Calculated properties

| crystal | symmetry | case | method | remark | result |
|---|---|---|---|---|---|
| Mg2Pd3Sn3(10-11) slab | P63/mcm, No. 193 | film thickness 10.9 Å | GGA-PBEsol | - | computed E_gap 0.00 eV |
| TiWMoAl | F-43m | - | PET-OMAD-S (machine-learned potential) | - | bulk elastic modulus 192 GPa |
| Zr4CoAg(110) slab | P4/mmm, No. 123 | film thickness 4.5 Å | HSE | doubtful: it includes the strain energy of another functional's geometry | surface energy σ 1.81 J/m^2 |
| CaMgIn(001) slab | Pnma, No. 62 | film thickness 17.5 Å | GGA-PBEsol | - | density of states within about 0.2 eV of the Fermi energy 0.750 states/eV per atom |
| Np2Rh2In | P4/mbm, No. 127 | - | GGA-PBEsol | - | a-axis lattice constant 7.468 angstrom; unit-cell edge length c 3.562 angstrom; D_calc 13.28 g cm⁻³; mean nearest-neighbor separation 2.774 angstrom; minimum atomic pair distance r_min 2.750 angstrom |
| wurtzite-stannite CZGeS | Pmn21, No. 31 | vanadium-on-zinc substitution, sublattice concentration 1/4 | HSE | - | substitutional energy -0.43 eV |
| NiPS | Pca21, No. 29 | neutral S_P defect, 24-atom supercell, elemental reference states | r²SCAN | - | formation energy 0.39 eV |
| ZrPd9Au2 | P4/mmm, No. 123 | Ag_Au defect, sublattice concentration 1/4 | TASK | - | density of states within about 0.4 eV of the Fermi energy 0.742 states/eV per atom |
| Ti2CrCN2 | I4mm, No. 107 | - | DFT-LDA | not the ground state | density of states within about 0.4 eV of the Fermi energy 0.388 states/eV per atom; spin polarisation of the electronic states near the Fermi level 15.50 %; largest local magnetic moment (spin contribution) 2.473 Bohr magnetons |
| CaAg2Zn2 | I4/mmm | - | r²SCAN | - | enthalpy of formation -0.20 eV per atom |
| InAl3AsSb3(010) slab | Cm, No. 8 | film thickness 10.8 Å | HSE | - | electron affinity (EA) 4.11 eV |
| VSnO2 | R-3m, No. 166 | Pb_Sn defect, doped with 25% lead | r²SCAN | doubtful | relative change in mean atomic volume 2.059 % |
| Ir7Si | Fm-3m, No. 225 | neutral B_i defect, 32-site supercell | r²SCAN+rVV10 | - | density of states within about 0.4 eV of the Fermi energy 0.653 states/eV per atom |
| SrRh2SiGe(110) slab | P4/nmm, No. 129 | film thickness 4.2 Å | HSE | doubtful | density of states within about 0.2 eV of the Fermi energy 0.339 states/eV per atom |
| gamma-titanium monoaluminide | - | Sb_Ti defect, sublattice concentration 1/16 | r²SCAN+SOC | - | density of states within about 0.4 eV of the Fermi energy 0.732 states/eV per atom |
| Ag2CdSiS3Se | Cm | Sb substituting for Se, 1 in 4 | HSE | - | computed maximum bandgap in the neighbourhood of the Fermi energy 0.807 eV; computed HOMO-LUMO gap 0.807 eV; net spin magnetisation per cell 1 Bohr magnetons; largest local magnetic moment (spin contribution) 0.266 Bohr magnetons |